compound  space group  functional  remark  calculated bandgap energy [eV]
Cs3Eu4AgMo8O32  C2  HSE06  -  2.74
tetragonal K4ZrSe4  P4_2/nmc  HSE06  -  3.74
YSb3Se6  P21/m  HSE06 with spin-orbit coupling  -  0.94
monoclinic Cs8Cd7In8MoF48  Cm  HSE06  -  0.00
CoTe7Se8O32  P1  r2SCAN  -  0.47
InZr4N3  P63/mmc  HSE06  -  0.00
orthorhombic Cd3TeSe2  Fdd2  HSE06  -  1.43
orthorhombic Nd3Se2I5  Pnma  r2SCAN+rVV10  4f levels left out  2.32